| Crystal | Case | Theory | Remark | Initial-state O 1s binding energy relative to the average for oxygen in the defect-free film [eV] | Initial-state O 1s core-level binding energy shift relative to the same atom in the defect-free structure [eV] |
|---|---|---|---|---|---|
| InGaZnO$_{4}$ with an amorphous structure | O atom (bonded to 2 Ga and 1 Zn; 3.03 Å from the defect) at interstitial H (charge -1; as H on metal; nearest metals Zn at 1.7 Å, Zn at 1.7 Å, In at 2.6 Å, Ga at 3.3 Å and Zn at 3.3 Å) | r2SCAN | not checked against measurements; a learned potential made the glass; usually not the lowest form at this charge; without the cell's charged background, about 0.2 eV higher per unit of positive charge; with the core hole its sign may differ | -0.82 | -0.01 |
| a-In–Ga–Zn–O with cation ratio In:Ga:Zn = 1:3:2 | O atom (bonded to 2 In and 1 Ga; 2.72 Å from the defect) at interstitial H (charge +1; as a hydroxyl; nearest metals Ga at 2.5 Å, In at 2.6 Å, Zn at 2.7 Å, Ga at 2.9 Å and Ga at 3.3 Å) | r2SCAN | not checked against measurements; a learned potential made the glass; without the cell's charged background, about 0.2 eV higher per unit of positive charge; with the core hole its sign may differ | -0.43 | 0.12 |
| non-crystalline Ga-Zn oxide of metal composition Ga:Zn = 1:2 | O atom (bonded to 4 Zn; 2.86 Å from the defect) at an O vacancy holding two H (charge 0; as two H on metals; the missing O was bonded to 1 Ga and 3 Zn; nearest metals Zn at 1.6 Å, Ga at 1.9 Å, Zn at 1.9 Å, Zn at 3.0 Å and Zn at 3.2 Å) | r2SCAN | not checked against measurements; a learned potential made the glass; with the core hole its sign may differ | 0.04 | 0.11 |